{"compound": "Ti2Mo2Ru", "space_group": "I4/mmm", "system": "+1.2% uniaxial deformation along [100]", "method": "PBEsol", "volume [Å³/atom]": 14.9}
{"compound": "Zr4WN4", "space_group": "I4/m", "method": "r²SCAN", "volume [Å³/atom]": 12.7}